Formula, Symmetry, Case, Theory, Result
fcc palladium, -, "(001) biaxial strain, ε = +0.75%", DFT-LDA, "resistivity times mean free path, ρλ (in the basal plane) 4.000 10⁻¹⁶ Ω m²; resistivity times mean free path, ρλ (along c) 3.994 10⁻¹⁶ Ω m²"
TiNb2CN2, I4/mmm, -, DFT (PBEsol), "resistivity times mean free path, ρλ (in the basal plane) 5.294 10⁻¹⁶ Ω m²; resistivity times mean free path, ρλ (along c) 26.37 10⁻¹⁶ Ω m²; Poisson's ratio (Hill average) 0.264; longitudinal speed of sound in a polycrystal 8.412 km/s; transverse speed of sound in a polycrystal 4.764 km/s; elastic Debye temperature 723.0 K"
hcp lanthanum metal, -, -, DFT (r2SCAN), "resistivity times mean free path, ρλ (in the basal plane) 11.53 10⁻¹⁶ Ω m²; resistivity times mean free path, ρλ (along c) 6.950 10⁻¹⁶ Ω m²"
TaRhCoAl, P4mm, -, DFT (PBE), "resistivity times mean free path, ρλ (in the basal plane) 9.162 10⁻¹⁶ Ω m²; resistivity times mean free path, ρλ (along c) 9.481 10⁻¹⁶ Ω m²"
D022 titanium trialuminide, -, -, AM05, "resistivity times mean free path, ρλ (in the basal plane) 14.11 10⁻¹⁶ Ω m²; resistivity times mean free path, ρλ (along c) 15.18 10⁻¹⁶ Ω m²"
WC-type tantalum(IV) carbide, -, -, DFT (PBEsol), "resistivity times mean free path, ρλ (in the basal plane) 5.961 10⁻¹⁶ Ω m²; resistivity times mean free path, ρλ (along c) 9.839 10⁻¹⁶ Ω m²"
D03 Cu3Al, -, "biaxially strained by +2.4% in the (001) plane, cell otherwise fixed", DFT (PBEsol), "resistivity times mean free path, ρλ (in the basal plane) 7.257 10⁻¹⁶ Ω m²; resistivity times mean free path, ρλ (along c) 7.305 10⁻¹⁶ Ω m²; energy relative to the unstrained cell 12.23 meV/atom; mean in-plane stress, positive in tension 6.439 GPa"
TiNbGe, P3m1, -, DFT (PBEsol), "resistivity times mean free path, ρλ (in the basal plane) 10.39 10⁻¹⁶ Ω m²; resistivity times mean free path, ρλ (along c) 71.83 10⁻¹⁶ Ω m²"